Simulation summary

Calculations on Ca4ZnO5 in R-3m, #166 with a fit to the RPA's screening (on r2SCAN's bands) yield an inverse screening radius of 1.45 Å⁻¹.

Calculations on MgSO4 in Cmcm, #63 with a fit to the RPA's screening (on r2SCAN's bands) yield an inverse screening radius of 1.48 Å⁻¹.

Calculations on Li4Ge3SiO10 in P1, #1 with a fit to the RPA's screening (on r2SCAN's bands) yield an inverse screening radius of 1.33 Å⁻¹.

With a fit to the RPA's screening (on r2SCAN's bands), we obtain for Sc2Ti2O7 in C2/m an inverse screening radius of 1.37 Å⁻¹.

With a fit to the RPA's screening (on r2SCAN's bands), we obtain for Zr2(PO4)2(SeO4) in Pc, #7 an inverse screening radius of 1.30 Å⁻¹.

With a fit to the RPA's screening (on r2SCAN's bands), we obtain for OII-HfO2 an inverse screening radius of 1.58 Å⁻¹.

Calculations on BaCdOTe in P63mc, #186 with a fit to the RPA's screening (on r2SCAN's bands) yield an inverse screening radius of 1.19 Å⁻¹.

With a fit to the RPA's screening (on r2SCAN's bands), we obtain for CaSnO3 in Pnma an inverse screening radius of 1.44 Å⁻¹.

Calculations on Cu2CdSiSe4 in I-42m, #121 with a fit to the RPA's screening (on r2SCAN's bands) yield an inverse screening radius of 1.23 Å⁻¹.

Calculations on Al2Sn4O10(O2) in P-1, #2 with a fit to the RPA's screening (on r2SCAN's bands) yield an inverse screening radius of 1.32 Å⁻¹.

Calculations on InGa7As8 in F-43m, #216 with a fit to the RPA's screening (on r2SCAN's bands) yield an inverse screening radius of 1.20 Å⁻¹.

With a fit to the RPA's screening (on r2SCAN's bands), we obtain for Dion–Jacobson layered perovskite CsLaNb2O7 an inverse screening radius of 1.36 Å⁻¹.

With a fit to the RPA's screening (on r2SCAN's bands), we obtain for Na3AlF6 in P21/c an inverse screening radius of 1.48 Å⁻¹.

With a fit to the RPA's screening (on r2SCAN's bands), we obtain for Mg2GaSbO6 in R3, #146 an inverse screening radius of 1.46 Å⁻¹.

With a fit to the RPA's screening (on r2SCAN's bands), we obtain for PaCl4F in I4/m an inverse screening radius of 1.26 Å⁻¹.

With a fit to the RPA's screening (on r2SCAN's bands), we obtain for Mg2Ti3O8 in P63mc, #186 an inverse screening radius of 1.40 Å⁻¹.

With a fit to the RPA's screening (on r2SCAN's bands), we obtain for two-layer pseudowollastonite (CaSiO3) an inverse screening radius of 1.41 Å⁻¹.

Calculations on La3Zn3Ge2SbO14 in P3, #143 with a fit to the RPA's screening (on r2SCAN's bands) yield an inverse screening radius of 1.40 Å⁻¹.

With a fit to the RPA's screening (on r2SCAN's bands), we obtain for Lu3TaO7 in C2221, #20 an inverse screening radius of 1.45 Å⁻¹.

With a fit to the RPA's screening (on r2SCAN's bands), we obtain for In3GaP4 in P-43m, #215 an inverse screening radius of 1.20 Å⁻¹.

With a fit to the RPA's screening (on r2SCAN's bands), we obtain for BiTa7O19 in P-6c2, #188 an inverse screening radius of 1.34 Å⁻¹.

With a fit to the RPA's screening (on r2SCAN's bands), we obtain for 2H-WSe2 in P63/mmc, #194 an inverse screening radius of 1.34 Å⁻¹.

Calculations on Cs2TeS2 in Cmc21, #36 with a fit to the RPA's screening (on r2SCAN's bands) yield an inverse screening radius of 1.17 Å⁻¹.

With a fit to the RPA's screening (on r2SCAN's bands), we obtain for Li4Ca3P4 in Immm, #71 an inverse screening radius of 1.22 Å⁻¹.